HSE06-D3(BJ)//r2SCAN+rVV10 predicts that the etch step (*Si)2(*SiH)Si(NH2) + HF(g) + HF(g) → (*Si)2SiF(NH2) + *SiH2 + HF(g) (HF breaking the Si-Si dimer bond, with a second HF as the proton's relay) on Si(100)-(2×1), with one NH2 and one H on each dimer, and every NH2 on the same side of the row (1.18 nm² cell) (remark: its k-points omit Γ, so the gap may be too wide) has a computed energy gap E$_{g}$ of the thin slab with its surface states prior to the reaction of 1.96 eV, a highest occupied level of the slab relative to the vacuum level before reaction of -4.84 eV, a vacuum-referenced lowest unoccupied eigenvalue of the slab prior to the step of -2.87 eV, a computed electronic band gap of the thin slab model at the end of the step, including surface states, with any evolved gas removed of 2.06 eV, a top of the slab's occupied states relative to vacuum at the end of the step, with any evolved gas removed of -4.84 eV and an E$_{LUMO}$ of the reacted slab (E$_{vac}$ = 0, any gas product removed) of -2.77 eV. r2SCAN+rVV10//rev-vdW-DF2 gives the loss of one H atom from adsorbed COOH to the Co/Si-terminated CoSi(100) surface, leaving CO$_{2}$* and H* (remark: the same calculation in rev-vdW-DF2 missed its lab check; the slab's lower magnetic state isn't used) a reaction barrier measured from the adsorbed reactant of 1.28 eV.